Computed values

r2SCAN on r2SCAN+rVV10 geometries predicts that a C atom (in a molecule with no bond to the surface; bonded to 2 C; one of 2 alike) of intact adsorbed 3-hexyne on amorphous HfO2 with 6.7 OH per nm² (coverage 0.84 per nm²) (remark: one small patch, and a learned potential made the glass) has a net Bader charge of the carbon atom in the ground state of -0.19 e, a Bader charge on core-ionised C, counting the hole's positive charge of -1.32 e and an increase in the adsorbate's Bader electron population with the core hole (an overestimate of the charge transfer) of 0.13.
r2SCAN on r2SCAN+rVV10 geometries gives a C atom (in C4H13HfN2O; bonded to 3 H and N; one of 4 alike) of the adsorbed product of the step O-Hf(NMe2)3* + H2O → O-Hf(NMe2)2(OH)* + HNMe2 (earlier: Hf(NMe2)4 binds at O-H and loses NMe2 as HNMe2) on hydroxylated monoclinic ZrO2(-111), with 4.5 bridging OH per nm² (coverage 0.75 per nm²) (remark: the product may have lower forms) a net Bader charge of the carbon atom in the ground state of 0.35 e, a Bader charge on core-ionised C, counting the hole's positive charge of -0.77 e, an increase in the adsorbate's Bader electron population with the core hole (an overestimate of the charge transfer) of 0.15 and a difference between the highest and lowest initial-state C 1s shifts of like atoms of 0.24 eV.
r2SCAN on r2SCAN+rVV10 geometries gives a C atom (in a molecule with no bond to the surface; bonded to 3 H and C; one of 3 alike) of intact adsorbed tBuCOOH on hydroxyl-terminated α-Al2O3(0001) at a bridging OH coverage of 15.3 nm⁻² (coverage 0.73 per nm²) a net Bader charge of the carbon atom in the ground state of 0.00 e, a Bader charge on core-ionised C, counting the hole's positive charge of -1.08 e, an increase in the adsorbate's Bader electron population with the core hole (an overestimate of the charge transfer) of 0.05 and a difference between the highest and lowest initial-state C 1s shifts of like atoms of 0.26 eV.
r2SCAN on r2SCAN+rVV10 geometries gives a C atom (in C2H3O2; bonded to 3 H and C) of reacted acetic acid (split into C2H3O2 (on Si) and H (on N)) on clean (10-10) surface of β-Si3N4 (coverage 0.76 per nm²) (remark: other products may be lower; less sure, as electrons probably drifted into a level that the hole pulls down) a Bader charge on core-ionised C, counting the hole's positive charge of -1.11 e and an increase in the adsorbate's Bader electron population with the core hole (an overestimate of the charge transfer) of 0.23.
r2SCAN on r2SCAN+rVV10 geometries predicts that a C atom (bonded to 3 H and N; C-N 1.47 Å; one of 3 alike) of intact adsorbed HfCp(NMe2)3 on fluorine-passivated Si(100)-2×1 surface with a single F on every dimer atom (coverage 0.85 per nm²) (remark: partly dissociated, with a bond stretched by over 18%; at best metastable, as a reacted form is lower) has a net Bader charge of the carbon atom in the ground state of 0.33 e, a Bader charge on core-ionised C, counting the hole's positive charge of -0.81 e, an increase in the adsorbate's Bader electron population with the core hole (an overestimate of the charge transfer) of 0.16 and a difference between the highest and lowest initial-state C 1s shifts of like atoms of 0.38 eV.
r2SCAN predicts that P on C's site next to Ti on Si's site in 4H-SiC (space group P63mc) (4H polytype, charge +1, on the C site with 4 Si at 1.89 Å and the Si site with 4 C at 1.88 to 1.89 Å, atom: C with 3 Si at 1.85 to 1.88 Å and 1 Ti at 1.98 Å, 2.0 Å from the defect) has a net Bader charge on C in the ground state of -2.47 e and a Bader charge difference Δq of C (defective minus pristine crystal) of 0.26 e.
r2SCAN on r2SCAN+rVV10 geometries gives a C atom (in C2H5Zn; bonded to 2 H, C and Zn) of the adsorbed product of the step O-H* + ZnEt2 → O-ZnEt* + C2H6 on O/TiN(111) (1 ML in bulk-continuation N sites, 1/3 of the O present as OH) (coverage 1.08 per nm²) (remark: an idealized termination; the product may have lower forms; the hole is probably overscreened in this small cell) a Bader charge on core-ionised C, counting the hole's positive charge of -1.12 e and an increase in the adsorbate's Bader electron population with the core hole (an overestimate of the charge transfer) of 0.44.
r2SCAN on r2SCAN+rVV10 geometries predicts that a C atom (in C2H6O2Sb; bonded to 2 H, O and C) of the adsorbed product of the step O-Sb(OEt)2* + H2O → O-Sb(OH)(OEt)* + EtOH (earlier: Sb(OEt)3 binds at O-H and loses OEt as EtOH) on α-cristobalite SiO2(101) with 4.9 single silanols per nm² (coverage 0.61 per nm²) (remark: the product may have lower forms; less sure, as electrons probably drifted into a level that the hole pulls down) has a Bader charge on core-ionised C, counting the hole's positive charge of -0.57 e and an increase in the adsorbate's Bader electron population with the core hole (an overestimate of the charge transfer) of 0.10.